First-principles data

[r²SCAN] tantalum tungsten boride TaW3B4 (space group Imm2): volume = 10.5 Å³ per atom
[vdW-DF-cx] BaZnSi3P4 (space group P2_1/m): volume = 23.1 Å³ per atom
[r²SCAN] Ti2TaRe2Au2 intermetallic (space group I4/mmm): volume = 16.1 Å³ per atom
[r²SCAN] GaZr4C2S4 (space group P2/m): volume = 17.1 Å³ per atom